1. a-InGaZnO$_4$ (cooling rate 3 K/ps), Ga atom (bonded to 4 O; 3.36 Å from the defect) at an O vacancy (charge +2; the missing O was bonded to 1 In, 1 Ga and 2 Zn; nearest metals Zn at 2.1 Å, Zn at 2.2 Å, Ga at 2.2 Å, In at 2.3 Å and Ga at 2.9 Å): DFT (r2SCAN) (remark: such values missed their lab check; a learned potential made the glass) ⁷¹Ga QCC (C_Q) -21.4 MHz, quadrupolar asymmetry 0.20